Simulation summary

## trigonal Ga3 In1 N3 Sb1 (P3m1)
rVV10 results
density of states within about 0.2 eV of the Fermi energy: 0.138 states/eV per atom

## hexagonal Ge1 W1 (P-6m2)
DFT-PBE results
density of states within about 0.2 eV of the Fermi energy: 0.308 states/eV per atom
average v_F: 4.761 10⁵ m/s

## B32 LiZn
DFT-PBE results
density of states within about 0.2 eV of the Fermi energy: 0.301 states/eV per atom
average v_F: 10.34 10⁵ m/s

## MoPtNi (Imm2)
DFT-PBEsol results
density of states within about 0.2 eV of the Fermi energy: 0.665 states/eV per atom
average v_F: 4.227 10⁵ m/s

## anti-CdI2-type Ti2O (P-3m1), +1.5% biaxial strain in the (0001) plane
GFN1-xTB (tight binding) results
density of states within about 0.2 eV of the Fermi energy: 2.083 states/eV per atom
average v_F: 0.820 10⁵ m/s
energy difference ΔE with respect to the unstrained lattice: 4.921 meV atom⁻¹
average in-plane stress (σ_xx + σ_yy)/2 (tensile > 0): 3.677 GPa

## trigonal Mo2 Rh3 (P-3m1)
PW91 results
density of states within about 0.2 eV of the Fermi energy: 1.349 states/eV per atom

## cubic Mo1 Ti1 (Pm-3m), lattice parameters set to WMo values
MS2 results
density of states within about 0.2 eV of the Fermi energy: 1.756 states/eV per atom
average v_F: 4.119 10⁵ m/s

## hexagonal Mo1 Nb1 S2 Se2 (P-6m2)
DFT (LDA) results
density of states within about 0.2 eV of the Fermi energy: 0.485 states/eV per atom

## monoclinic Ge1 Pt4 Si3 (Pm)
DFT-PBEsol results
density of states within about 0.2 eV of the Fermi energy: 0.231 states/eV per atom

## MnFe2 (P-3m1), +1.5% biaxial strain in the (10-10) plane, other dimensions held
revTPSS results
density of states within about 0.2 eV of the Fermi energy: 1.054 states/eV per atom
average v_F: 3.046 10⁵ m/s
near-E_F spin polarization: 52.09 %
maximum local spin moment: 2.133 μB

## CsCl-type LiAg (Pm-3m)
DFT-PBE results
density of states within about 0.2 eV of the Fermi energy: 0.295 states/eV per atom
average v_F: 10.09 10⁵ m/s
Drude plasma energy ħω_p averaged over directions: 7.362 eV
ρ_0λ averaged over transport directions: 10.17 10⁻¹⁶ Ω m²

## tetragonal Au1 I1 O4 (I-42m)
PBEsol+D3(BJ) results
density of states within about 0.2 eV of the Fermi energy: 0.208 states/eV per atom

## cubic Ni1 O6 Re1 Sr2 (Fm-3m)
DFT-PBE results
remark: doubtful
density of states within about 0.2 eV of the Fermi energy: 0.851 states/eV per atom
near-E_F spin polarization: 32.50 %
maximum local spin moment: 0.352 μB

## LaRhSi3 (I4mm)
DFT-r2SCAN results
density of states within about 0.2 eV of the Fermi energy: 0.340 states/eV per atom

## AlBNAs (Pmm2)
DFT-PBE results
density of states within about 0.2 eV of the Fermi energy: 0.213 states/eV per atom
average v_F: 7.971 10⁵ m/s

## L12 Ni3Pt
DFT-PBE results
density of states within about 0.2 eV of the Fermi energy: 1.559 states/eV per atom
average v_F: 2.661 10⁵ m/s
near-E_F spin polarization: -67.72 %
maximum local spin moment: 0.703 μB

## rock-salt aluminum antimonide
DFT-r2SCAN results
density of states within about 0.2 eV of the Fermi energy: 0.531 states/eV per atom
average v_F: 8.710 10⁵ m/s

## monoclinic Ge4 Ni3 Pd1 (Pm)
DFT (LDA) results
density of states within about 0.2 eV of the Fermi energy: 0.321 states/eV per atom

## rhombohedral Bi1 O3 Ru1 (R3c), (0001) biaxial strain, ε = +1.5%
DFT-PBE results
density of states within about 0.2 eV of the Fermi energy: 0.695 states/eV per atom
energy difference ΔE with respect to the unstrained lattice: 5.249 meV atom⁻¹
average in-plane stress (σ_xx + σ_yy)/2 (tensile > 0): 4.738 GPa

## Al3InP4 (Pm-3m)
DFT-PBE results
density of states within about 0.2 eV of the Fermi energy: 0.442 states/eV per atom

## V2CSi (R-3m)
PW91 results
remark: doubtful: the average over energy may be far from the value at the Fermi level itself, and can even change the other way
density of states within about 0.2 eV of the Fermi energy: 0.991 states/eV per atom

## trigonal Si2 Sn1 (P-3m1)
DFT-r2SCAN results
density of states within about 0.2 eV of the Fermi energy: 0.225 states/eV per atom

## Ca2CdNiO6 (P4/mmm)
BLYP results
density of states within about 0.2 eV of the Fermi energy: 0.651 states/eV per atom
near-E_F spin polarization: -63.10 %

## cubic Fe1 I6 Pb2 (Fm-3m)
DFT-PBEsol results
remark: doubtful
density of states within about 0.2 eV of the Fermi energy: 0.268 states/eV per atom